Calculated properties

DFT (r2SCAN) run on B11 ZrAg (#129) finished: Zr 4d orbital occupancy per atom = 3.1, zirconium 4d band centre (filled states only, Fermi level at zero) = -1.61 eV, Ag 4d orbital occupancy per atom = 9.7, silver 4d band centre (filled states only, Fermi level at zero) = -5.39 eV
r2SCAN+rVV10 run on C12H11Br4NO2 (P21) finished: N 2p orbital occupancy per atom = 3.5, centre of gravity of the occupied N 2p states with respect to the top of the valence band = -2.83 eV, Br 4p orbital occupancy per atom = 5.0, centre of gravity of the occupied Br 4p states with respect to the top of the valence band = -1.79 eV
DFT (r2SCAN) run on LaCo₃Cu₂ (#191) finished: Cu 3d orbital occupancy per atom = 9.7, copper 3d band centre (filled states only, Fermi level at zero) = -3.41 eV
DFT (r2SCAN) run on PdPt₁₄Ga (#38) finished: Pd 4d orbital occupancy per atom = 9.3, palladium 4d band centre (filled states only, Fermi level at zero) = -2.94 eV, Pt 5d orbital occupancy per atom = 8.9, platinum 5d band centre (filled states only, Fermi level at zero) = -3.37 eV, Ga 4s orbital occupancy per atom = 1.2, gallium 4s band centre (filled states only, Fermi level at zero) = -7.57 eV
DFT (r2SCAN) run on Zr₆Rh₅Au (#71) finished: Zr 4d orbital occupancy per atom = 2.9, zirconium 4d band centre (filled states only, Fermi level at zero) = -2.86 eV, Rh 4d orbital occupancy per atom = 8.3, rhodium 4d band centre (filled states only, Fermi level at zero) = -3.20 eV, Au 5d orbital occupancy per atom = 9.5, gold 5d band centre (filled states only, Fermi level at zero) = -5.85 eV
DFT (r2SCAN) run on La₆Ag₃Ga (#11) finished: Ga 4s orbital occupancy per atom = 1.2, gallium 4s band centre (filled states only, Fermi level at zero) = -5.83 eV, Ga 4p orbital occupancy per atom = 2.2, gallium 4p band centre (filled states only, Fermi level at zero) = -1.27 eV
DFT (r2SCAN) run on KLiCeO₃ (#11) finished: K 3p orbital occupancy per atom = 6.0, centre of gravity of the occupied K 3p states with respect to the top of the valence band = -12.03 eV, Ce 5d orbital occupancy per atom = 1.5, centre of gravity of the occupied Ce 5d states with respect to the top of the valence band = -1.93 eV, Ce 4f orbital occupancy per atom = 0.9, centre of gravity of the occupied Ce 4f states with respect to the top of the valence band = -0.69 eV
r2SCAN+rVV10 run on RbSn₃Cl₇ (#12) finished: Rb 4p orbital occupancy per atom = 6.0, centre of gravity of the occupied Rb 4p states with respect to the top of the valence band = -10.00 eV, Sn 5s orbital occupancy per atom = 2.0, centre of gravity of the occupied Sn 5s states with respect to the top of the valence band = -4.68 eV, Sn 5p orbital occupancy per atom = 1.3, Cl 3p orbital occupancy per atom = 5.5
DFT (r2SCAN) run on ScInS₂ (#160) finished: Sc 3d orbital occupancy per atom = 1.6, In 5s orbital occupancy per atom = 1.7, centre of gravity of the occupied In 5s states with respect to the top of the valence band = -3.62 eV, In 5p orbital occupancy per atom = 1.0, S 3p orbital occupancy per atom = 4.8, centre of gravity of the occupied S 3p states with respect to the top of the valence band = -3.20 eV
r2SCAN+rVV10 run on Rb₂SrThSe₄ (#10) finished: Rb 4p orbital occupancy per atom = 6.0, centre of gravity of the occupied Rb 4p states with respect to the top of the valence band = -10.26 eV, Th 6d orbital occupancy per atom = 2.3, Th 5f orbital occupancy per atom = 0.6, centre of gravity of the occupied Th 5f states with respect to the top of the valence band = -0.81 eV, Se 4p orbital occupancy per atom = 5.0
DFT (r2SCAN) run on CuPtIrS₄ (#74) finished: Cu 3d orbital occupancy per atom = 9.7, centre of gravity of the occupied Cu 3d states with respect to the top of the valence band = -2.23 eV, Pt 5d orbital occupancy per atom = 8.3, centre of gravity of the occupied Pt 5d states with respect to the top of the valence band = -4.53 eV, Ir 5d orbital occupancy per atom = 7.6, centre of gravity of the occupied Ir 5d states with respect to the top of the valence band = -2.97 eV
r2SCAN+U run on Mg₂FeWO₆ (#1) finished: Fe 3d orbital occupancy per atom = 6.2, centre of gravity of the occupied Fe 3d states with respect to the top of the valence band = -3.40 eV, W 5d orbital occupancy per atom = 3.0, centre of gravity of the occupied W 5d states with respect to the top of the valence band = -6.17 eV, O 2p orbital occupancy per atom = 5.1, centre of gravity of the occupied O 2p states with respect to the top of the valence band = -4.19 eV
DFT (r2SCAN) run on BaCu₂In₅ (#71) finished: Ba 5p orbital occupancy per atom = 6.0, barium 5p band centre (filled states only, Fermi level at zero) = -13.96 eV, Cu 3d orbital occupancy per atom = 9.7, copper 3d band centre (filled states only, Fermi level at zero) = -3.38 eV, In 5s orbital occupancy per atom = 1.2, indium 5s band centre (filled states only, Fermi level at zero) = -5.52 eV
r2SCAN+rVV10 run on CsNaAg₂Po₂ (#164) finished: Cs 5p orbital occupancy per atom = 6.0, centre of gravity of the occupied Cs 5p states with respect to the top of the valence band = -9.19 eV, Ag 4d orbital occupancy per atom = 9.9, centre of gravity of the occupied Ag 4d states with respect to the top of the valence band = -4.24 eV, Po 6p orbital occupancy per atom = 5.0, centre of gravity of the occupied Po 6p states with respect to the top of the valence band = -2.17 eV
r2SCAN+rVV10 run on Cs2Tl2CaCl6 (C2/m) finished: Cs 5p orbital occupancy per atom = 6.0, centre of gravity of the occupied Cs 5p states with respect to the top of the valence band = -6.71 eV, Tl 6s orbital occupancy per atom = 1.9, centre of gravity of the occupied Tl 6s states with respect to the top of the valence band = -3.06 eV, Tl 6p orbital occupancy per atom = 0.8, Cl 3p orbital occupancy per atom = 5.7
DFT (r2SCAN) run on SrIr₃Si₂ (#74) finished: Ir 5d orbital occupancy per atom = 8.2, iridium 5d band centre (filled states only, Fermi level at zero) = -2.93 eV, Si 3p orbital occupancy per atom = 2.8, silicon 3p band centre (filled states only, Fermi level at zero) = -4.49 eV
DFT (r2SCAN) run on ordered PdGe₀.₅Si₀.₅ (#31) finished: Si 3p orbital occupancy per atom = 2.6, silicon 3p band centre (filled states only, Fermi level at zero) = -4.33 eV
DFT (r2SCAN) run on Ti₄Ta₂NbMo₂ (#2) finished: Mo 4d orbital occupancy per atom = 5.5, molybdenum 4d band centre (filled states only, Fermi level at zero) = -1.83 eV
DFT (r2SCAN) run on CeReB₄ (#55) finished: B 2p orbital occupancy per atom = 2.4, boron 2p band centre (filled states only, Fermi level at zero) = -4.52 eV
DFT (r2SCAN) run on Sr₂NiRhGa₄ (#38) finished: Ni 3d orbital occupancy per atom = 8.9, nickel 3d band centre (filled states only, Fermi level at zero) = -1.82 eV, Rh 4d orbital occupancy per atom = 8.6, rhodium 4d band centre (filled states only, Fermi level at zero) = -2.40 eV, Ga 4s orbital occupancy per atom = 1.2, gallium 4s band centre (filled states only, Fermi level at zero) = -6.42 eV
r2SCAN+rVV10 run on Cu₂Ga₂Te₃Se (#5) finished: Cu 3d orbital occupancy per atom = 9.8, centre of gravity of the occupied Cu 3d states with respect to the top of the valence band = -2.31 eV, Ga 4s orbital occupancy per atom = 1.2, centre of gravity of the occupied Ga 4s states with respect to the top of the valence band = -7.56 eV, Ga 4p orbital occupancy per atom = 1.8, Te 5s orbital occupancy per atom = 1.7
r2SCAN+U run on Co₂Pd₂O₇ (#227) finished: Co 3d orbital occupancy per atom = 7.1, cobalt 3d band centre (filled states only, Fermi level at zero) = -3.05 eV, Pd 4d orbital occupancy per atom = 7.8, palladium 4d band centre (filled states only, Fermi level at zero) = -4.06 eV, O 2p orbital occupancy per atom = 4.8, oxygen 2p band centre (filled states only, Fermi level at zero) = -3.39 eV
r2SCAN+rVV10 run on Cs₂KLiTe₂ (#72) finished: Cs 5p orbital occupancy per atom = 6.0, centre of gravity of the occupied Cs 5p states with respect to the top of the valence band = -8.58 eV, K 3p orbital occupancy per atom = 6.0, centre of gravity of the occupied K 3p states with respect to the top of the valence band = -13.76 eV, Te 5s orbital occupancy per atom = 1.8, centre of gravity of the occupied Te 5s states with respect to the top of the valence band = -9.11 eV
DFT (r2SCAN) run on NaRhUSe₃ (#63) finished: Rh 4d orbital occupancy per atom = 8.1, rhodium 4d band centre (filled states only, Fermi level at zero) = -2.45 eV, U 6d orbital occupancy per atom = 2.7, U 5f orbital occupancy per atom = 2.9, uranium 5f band centre (filled states only, Fermi level at zero) = -0.92 eV, Se 4p orbital occupancy per atom = 4.4
DFT (r2SCAN) run on fluorite-type ScH₂ finished: Sc 3d orbital occupancy per atom = 2.0, scandium 3d band centre (filled states only, Fermi level at zero) = -2.95 eV, H 1s orbital occupancy per atom = 1.2, hydrogen 1s band centre (filled states only, Fermi level at zero) = -5.45 eV
r2SCAN+rVV10 run on PtI3 (C2/c) finished: Pt 5d orbital occupancy per atom = 8.7, centre of gravity of the occupied Pt 5d states with respect to the top of the valence band = -3.27 eV, I 5p orbital occupancy per atom = 5.1, centre of gravity of the occupied I 5p states with respect to the top of the valence band = -2.51 eV
DFT (r2SCAN) run on CrFe3Al2 (Cmmm) finished: Cr 3d orbital occupancy per atom = 5.2, chromium 3d band centre (filled states only, Fermi level at zero) = -2.22 eV, Fe 3d orbital occupancy per atom = 6.8, iron 3d band centre (filled states only, Fermi level at zero) = -2.55 eV, Al 3p orbital occupancy per atom = 2.5, aluminum 3p band centre (filled states only, Fermi level at zero) = -3.98 eV
r2SCAN+rVV10 run on Sr₂CaLaSe₄ (#10) finished: La 5d orbital occupancy per atom = 2.1, La 4f orbital occupancy per atom = 0.2, lanthanum 4f band centre (filled states only, Fermi level at zero) = -3.38 eV, Se 4p orbital occupancy per atom = 5.1, selenium 4p band centre (filled states only, Fermi level at zero) = -4.22 eV
DFT (r2SCAN) run on Pt₂FeAl (#123) finished: Pt 5d orbital occupancy per atom = 9.0, platinum 5d band centre (filled states only, Fermi level at zero) = -4.33 eV, Fe 3d orbital occupancy per atom = 6.5, iron 3d band centre (filled states only, Fermi level at zero) = -3.40 eV, Al 3p orbital occupancy per atom = 2.3, aluminum 3p band centre (filled states only, Fermi level at zero) = -5.37 eV
DFT (r2SCAN) run on Mg₆Ag₅Sn (#71) finished: Ag 4d orbital occupancy per atom = 9.9, silver 4d band centre (filled states only, Fermi level at zero) = -5.46 eV, Sn 5s orbital occupancy per atom = 1.8, tin 5s band centre (filled states only, Fermi level at zero) = -7.69 eV, Sn 5p orbital occupancy per atom = 4.1, tin 5p band centre (filled states only, Fermi level at zero) = -3.08 eV
r2SCAN+rVV10 run on Cs₃PaNp₂Se₆ (#12) finished: Cs 5p orbital occupancy per atom = 6.0, cesium 5p band centre (filled states only, Fermi level at zero) = -10.50 eV, Pa 6d orbital occupancy per atom = 2.4, Pa 5f orbital occupancy per atom = 1.8, protactinium 5f band centre (filled states only, Fermi level at zero) = -1.39 eV, Np 6d orbital occupancy per atom = 2.0
r2SCAN+rVV10 run on AgIn₄GaSe₈ (#111) finished: Ag 4d orbital occupancy per atom = 9.8, centre of gravity of the occupied Ag 4d states with respect to the top of the valence band = -2.95 eV, In 5s orbital occupancy per atom = 1.0, centre of gravity of the occupied In 5s states with respect to the top of the valence band = -6.25 eV, In 5p orbital occupancy per atom = 1.6, Ga 4s orbital occupancy per atom = 1.0